Calculated properties

[r2SCAN+rVV10] α-cristobalite SiO2(101) with 4.9 single silanols per nm², band of the O-H stretch of hydrogen-bonded OH bonded to Si (one mode per cell) at the reacting site after the step Hf-O-H* + Zr(NMe2)4 → Hf-O-Zr(NMe2)3* + HNMe2 (earlier: HfCl4 binds at O-H and loses Cl as HCl, then H2O replaces the grafted group's Cl with OH, releasing HCl (three times)), 1.6 nm² cell (remark: not checked against measurements; the product may have lower forms): infrared intensity per cell for polarization perpendicular to the surface = 1300 km/mol